First-principles data

- CeAgPb [P63mc]: PBEsol atomic volume 25.1 Å³ per atom
- Li2Bi2ZrO4Se2 [I4/mmm]: r2SCAN atomic volume 15.6 Å³ per atom